According to r²SCAN+rVV10, the reaction O-H* + YCp3 → O-Y(C5H5)2* + CpH (first ligand exchange) on hydroxylated (101) surface of α-cristobalite SiO2, 4.9 OH nm⁻², all single silanols (1.63 nm² cell) (remark: not checked against measurements) has an E_ads before reaction (negative = bound) of -1.48 eV, a reaction energy from separated reactants to separated products of -0.70 eV, an energy change from the separated reactants to the separated products, at the energetically preferred site found of -1.05 eV, an E(adsorbed products) − E(separated reactants), before desorption of -1.44 eV and an energy required to desorb the gaseous product of 0.74 eV.
At the ωB97M-V//r²SCAN+rVV10 level, MgCp2 adsorbed on bare α-Al2O3(0001) (coverage 0.73 per nm², intact) (remark: not checked against measurements; partly dissociated, with a bond stretched by over 18%) shows an E_ads (negative for stable adsorption) of -3.56 eV.
According to scalar-relativistic r²SCAN, an isolated system of one neutral hydrogen atom and one neutral arsenic atom (lowest electronic state found, head-on collision, by centre-of-mass energy) (remark: not checked against measurements) has a turning-point distance for a collision energy of 1000 eV of 0.1667 angstrom and a turning-point distance for a collision energy of 3000 eV of 0.0858 angstrom.
According to PBE0-D3(BJ)//ωB97X-D3(BJ), the gas-phase dissociation Ru(acac)(CO)2 → Ru(CO)2 + acac (acac: acetylacetonato) (remark: not checked against measurements) has a D_0 of 4.35 eV.
According to r²SCAN, an O atom (bonded to 3 In and 1 Zn; to 2 In and 1 Zn without the defect; 3.31 Å from the defect) at interstitial H (charge +1; as a hydroxyl; nearest metals Zn at 2.2 Å, Ga at 2.5 Å, In at 2.6 Å, In at 2.9 Å and In at 2.9 Å) in amorphous oxide with a metal composition of In:Ga:Zn = 3:1:2 (remark: such values missed their lab check; a learned potential made the glass) has a nuclear quadrupole coupling constant C_Q of ¹⁷O of 1.48 MHz and a η (EFG) of 0.86.
At the rev-vdW-DF2 level, Rh(MeCp) adsorbed on Rh(211) (remark: this method missed its lab check) shows a ΔEf (vs. Rh(s), CH4(g), H2(g)) of 4.17 eV.
At the binary-encounter-Bethe (BEB) theory on Hartree-Fock orbitals with an ωB97M-V threshold level, gaseous Sn(CH2tBu)Cl3 (name: trichloro(neopentyl)tin) (remark: not checked against measurements) shows a total ionization cross section at an incident electron energy of 100 eV of 23.8 Å², a total ionization cross section at an incident electron energy of 200 eV of 18.6 Å², a total ionization cross section at an incident electron energy of 500 eV of 10.7 Å² and a total ionization cross section at an incident electron energy of 1000 eV of 6.47 Å².
At the rev-vdW-DF2 level, H2O_ads → OH_ads + H_ads on aluminum-terminated theta-phase CuAl2(001) (remark: not checked against measurements) shows a reaction energy at infinite separation of the adsorbed species of -0.99 eV.
According to DD-RSH-CAM, a Cd-on-W substitution (Cd_W) in 2H-WS2 has a trap level Et − Ev (−1/0) of 0.34 eV, a trap depth Ec − Et (−1/0) of 1.28 eV, a trap level Et − Ev (−2/−1) of 1.10 eV and a trap depth Ec − Et (−2/−1) of 0.52 eV.
At the DD-r²SCAN + one-dimensional multiphonon theory with HSE06 coupling level, interstitial Si (Si_i) in beta-Si3N4 (net spin 1 μB at charge -3 and 0 μB at charge -4, in a metastable form at charge -3) (remark: an unsure charge correction; the repulsion is overstated; such values missed their lab check badly, and real capture can be far faster) shows an electron capture cross section by direct multiphonon emission at room temperature for the defect in charge state -3 of 8.7e-23 cm².
At the r²SCAN with semicore states level, an O atom (bonded to 1 In, 1 Ga and 1 Zn at 1.79 to 2.06 Å) in melt-quenched amorphous InGaZnO4 (quench rate 270 K/ps) (defect-free, quenched sample 8) (remark: such values missed their lab check; a learned potential made the glass) shows a nuclear quadrupole coupling constant C_Q of ¹⁷O of 5.65 MHz.
At the transition-state theory with Eckart tunneling on PBE0-D3(BJ)//ωB97X-D3(BJ) level, the gas-phase reaction HfCp2Cl2 + SiH(NH2)3 → HfHCpCl2 + Si(NH2)3(cyclo[CHCHCHCHCH]) (second reactant: a molecular model of a hydride on nitride; surface modeled: silicon nitride) (remark: not checked against measurements) shows a log10 of the high-pressure-limit rate constant (cm³ molecule⁻¹ s⁻¹) at 100 °C of -38.2, a log10 of the high-pressure-limit rate constant (cm³ molecule⁻¹ s⁻¹) at 200 °C of -33.5, a log10 of the high-pressure-limit rate constant (cm³ molecule⁻¹ s⁻¹) at 300 °C of -30.4 and a log10 of the high-pressure-limit rate constant (cm³ molecule⁻¹ s⁻¹) at 400 °C of -28.2.